DFT results

compound  space group  case  functional  result
Ti4As3  I-43d  face: (1 0 0), rich: As  DFT-r2SCAN  surface energy of the lowest termination of (100) at the As-rich limit 1.05 J/m²
Ti<sub>3</sub>C<sub>2</sub>As  No. 194  face: (1 0 0), rich: As  DFT-r2SCAN  surface energy of the lowest termination of (100) at the As-rich limit 1.78 J/m²; work function of the lowest termination of (100) at the As-rich limit 4.44 eV